First-principles data

formula & symmetry & case & functional & result \\
\hline
CrRuIrGa & R3m & - & PET-OMat-S (machine-learned potential) & elastic constant C44 98.68 GPa; Poisson's ratio (Hill average) 0.296; longitudinal speed of sound in a polycrystal 5.520 km/s; transverse speed of sound in a polycrystal 2.973 km/s; elastic Debye temperature 411.9 K \\
rhombohedral C3 N1 Nb2 V2 & R$\bar{3}$m & - & PET-MAD-S 1.6 (machine-learned potential) & elastic constant C44 166.2 GPa; Poisson's ratio (Hill average) 0.280; longitudinal speed of sound in a polycrystal 7.794 km/s; transverse speed of sound in a polycrystal 4.307 km/s; elastic Debye temperature 661.1 K \\
rhombohedral Al1 O6 Y3 & R3 & - & MACE-MPA-0 (machine-learned potential) & elastic constant C44 71.06 GPa; Poisson's ratio (Hill average) 0.303; longitudinal speed of sound in a polycrystal 6.970 km/s; transverse speed of sound in a polycrystal 3.705 km/s; elastic Debye temperature 524.1 K \\
tetragonal Au3 Mg4 & I4/mmm & - & PET-OMat-S (machine-learned potential) & elastic constant C44 30.38 GPa; Poisson's ratio (Hill average) 0.344 \\
tetragonal Ge2 Nb1 W2 & P4/mbm & - & SevenNet-l3i5 (machine-learned potential) & elastic constant C44 84.23 GPa; Poisson's ratio (Hill average) 0.351; longitudinal speed of sound in a polycrystal 4.999 km/s; transverse speed of sound in a polycrystal 2.393 km/s; elastic Debye temperature 314.6 K \\
KCeRu2O6 & P4/mmm & - & SevenNet-l3i5 (machine-learned potential) & elastic constant C44 39.82 GPa; Poisson's ratio (Hill average) 0.377; longitudinal speed of sound in a polycrystal 6.415 km/s; transverse speed of sound in a polycrystal 2.848 km/s; elastic Debye temperature 413.4 K \\
rhombohedral C3 Ga2 Ta5 & R$\bar{3}$m & - & PET-OMat-S (machine-learned potential) & elastic constant C44 142.2 GPa; Poisson's ratio (Hill average) 0.265; longitudinal speed of sound in a polycrystal 5.253 km/s; transverse speed of sound in a polycrystal 2.972 km/s; elastic Debye temperature 410.0 K \\
tetragonal Ag1 In3 Nd1 & I4mm & - & PET-OMat-S (machine-learned potential) & elastic constant C44 19.88 GPa; Poisson's ratio (Hill average) 0.347; longitudinal speed of sound in a polycrystal 3.353 km/s; transverse speed of sound in a polycrystal 1.624 km/s; elastic Debye temperature 184.1 K \\
rhombohedral Al1 As6 In6 Sb1 & R3m & - & SevenNet-l3i5 (machine-learned potential) & elastic constant C44 18.55 GPa; Poisson's ratio (Hill average) 0.314; Vickers hardness (empirical estimate) 3.113 GPa; longitudinal speed of sound in a polycrystal 3.848 km/s; transverse speed of sound in a polycrystal 2.002 km/s; elastic Debye temperature 215.4 K \\
trigonal Be1 Cd5 S3 Se3 & P3m1 & - & PET-MAD-S 1.6 (machine-learned potential) & elastic constant C44 14.74 GPa; Poisson's ratio (Hill average) 0.368; longitudinal speed of sound in a polycrystal 3.968 km/s; transverse speed of sound in a polycrystal 1.811 km/s; elastic Debye temperature 207.5 K \\
tetragonal Hf4 Mn1 Pd3 & P4/mmm & constrained to the Ti$_{4}$MnPd$_{3}$ lattice & DFT (PBEsol) & elastic constant C44 107.4 GPa \\
In4NPAs2 & P-4m2 & - & BEEF-vdW & elastic constant C44 34.46 GPa; Poisson's ratio (Hill average) 0.295; Vickers hardness (empirical estimate) 4.176 GPa; longitudinal speed of sound in a polycrystal 4.215 km/s; transverse speed of sound in a polycrystal 2.272 km/s; elastic Debye temperature 257.1 K \\